DFT results

According to PBEsol, N substituting for C in Nb2CSn MAX phase (P63/mmc) (12.5% N) has a density of states N(E) averaged over approximately E_F ± 0.4 eV of 0.490 states/eV per atom.
At the r2SCAN level, the neutral Bᵢ defect in Mo₂CB (R3̄m) (28-atom simulation cell) shows a density of states N(E) averaged over approximately E_F ± 0.4 eV of 0.461 states/eV per atom.
According to PBE, Cu substituting for Ni (next to 4 Co, 4 Ni and 4 Sb) in Co3Ni3Sb2 (P4mm) (16.7% Cu) has a density of states N(E) averaged over approximately E_F ± 0.4 eV of 0.829 states/eV per atom, a M_tot per cell of 2.212 μ_B and a maximum site-projected spin moment of 0.657 μ_B.
According to PW91, Co substituting for Ni in ScNi2Si2 (I4/mmm) (25% Co) has a density of states N(E) averaged over approximately E_F ± 0.4 eV of 0.649 states/eV per atom, a spin polarisation in the vicinity of the Fermi level of 0.15 %, a M_tot per cell of 0.969 μ_B and a maximum site-projected spin moment of 0.548 μ_B.
According to r2SCAN, a neutral As interstitial in BaTi2As2O (P4/mmm) (24-atom cell) has a density of states N(E) averaged over approximately E_F ± 0.4 eV of 0.450 states/eV per atom.
According to PBEsol, Al₂Cu (P3̄m1) has a density of states N(E) averaged over approximately E_F ± 0.4 eV of 0.266 states/eV per atom.
According to r²SCAN+rVV10, Pt₂S₂SeTe (Pm) has a density of states N(E) averaged over approximately E_F ± 0.4 eV of 0.230 states/eV per atom.
According to LDA, Hf₃CoNiSi₃ (Cmc2₁) has a density of states N(E) averaged over approximately E_F ± 0.4 eV of 0.622 states/eV per atom.
At the r²SCAN+D3(BJ) level, Nb₂MoReS₈ (Pmm2) (remark: doubtful) shows a density of states N(E) averaged over approximately E_F ± 0.4 eV of 0.228 states/eV per atom.
According to PBE, Ta3Nb3Ga4 (Amm2) has a density of states N(E) averaged over approximately E_F ± 0.4 eV of 0.399 states/eV per atom.
At the PBEsol level, the neutral V_Ge defect in Mn₃Ge (Pm3̄m) (32-atom simulation cell) shows a density of states N(E) averaged over approximately E_F ± 0.4 eV of 1.246 states/eV per atom, a spin polarisation in the vicinity of the Fermi level of 41.74 % and a maximum site-projected spin moment of 1.868 μ_B.
According to PBE, a sheet of HfZr2Sn3Se12 has a density of states N(E) averaged over approximately E_F ± 0.4 eV of 0.228 states/eV per atom and an enthalpy of mixing from the two-dimensional end members HfSnSe₄ and ZrSnSe₄ of the same structure type of 0.015 meV atom⁻¹.